First-principles data

[EAM (force field)] Ru, (10-10) biaxial strain, ε = -3% (remark: without LO-TO splitting): highest-frequency Γ mode without LO–TO splitting = 278 cm-1